HfCoZnAl [#216] by r2SCAN meta-GGA => ε$_2$ at 3 eV excluding the intraband (Drude) term 19, ε$_2$ at 5 eV excluding the intraband (Drude) term 12
Sr$_2$CaSiO [#123] by r2SCAN meta-GGA => ε$_2$ at 3 eV excluding the intraband (Drude) term 11, ε$_2$ at 5 eV excluding the intraband (Drude) term 3.7
Sc$_4$RuIr$_3$ [#139] by r2SCAN meta-GGA => ε$_2$ at 3 eV excluding the intraband (Drude) term 9.1, ε$_2$ at 5 eV excluding the intraband (Drude) term 18
Sc$_2$ZrRh$_3$ [#65] by r2SCAN meta-GGA => ε$_2$ at 3 eV excluding the intraband (Drude) term 8.0, ε$_2$ at 5 eV excluding the intraband (Drude) term 13